First-principles data

When the isolated Hf adatom on Ti(0001) at an A step (square microfacet) is calculated with r2SCAN+rVV10 (remark: this method missed its lab check on metal adatoms), the adsorption energy at the step's foot, from the free atom (negative if bound) is -6.180 eV.

When a single Ti adatom at a close-packed step of Nb(110) is calculated with r2SCAN+rVV10 (remark: this method missed its lab check on metal adatoms; functionals disagree on its spin; the slab's magnetism may be an artefact), the adsorption energy at the step's foot, from the free atom (negative if bound) is -4.956 eV.

When an individual Sb adatom at the Pt(111) B-step with triangular microfacets is calculated with r2SCAN+rVV10 (remark: not checked against measurements; the slab's magnetism may be an artefact), the adsorption energy at the step's foot, from the free atom (negative if bound) is -5.424 eV.

When the isolated Sb adatom on Os(0001) at an A step (square microfacet) is calculated with GGA-PBEsol (remark: not checked against measurements), the adsorption energy at the step's foot, from the free atom (negative if bound) is -6.029 eV.

When the isolated Hf adatom on Ni(111) at an A step (square microfacet) is calculated with r2SCAN+rVV10 (remark: this method missed its lab check on metal adatoms), the adsorption energy at the step's foot, from the free atom (negative if bound) is -7.624 eV.

When a single Ti adatom at a close-packed step of W(110) is calculated with RPBE (remark: the same calculation in r2SCAN+rVV10 missed its lab check on metal adatoms), the adsorption energy at the step's foot, from the free atom (negative if bound) is -5.600 eV.

When the isolated Pd adatom on Au(111) at an A step (square microfacet) is calculated with r2SCAN+rVV10 (remark: this method missed its lab check on metal adatoms), the adsorption energy at the step's foot, from the free atom (negative if bound) is -4.077 eV.